DFT-PBEsol run on Bi3Al5Se3 in Pmm2 finished: atomic volume = 29.7 Å³ per atom
PET-MAD-S 1.6 (machine-learned potential) run on CaFr2Te2 in Ibam finished: heat of formation = -1.40 eV per atom
HISS run on HgRb2SiSe4 in I-42m finished: effective mass of electrons = 0.31 mₑ
DFT-PBEsol run on HgRb2Se2 in I4/mmm (remark: without LO-TO splitting) finished: highest Γ-point phonon frequency = 259 cm⁻¹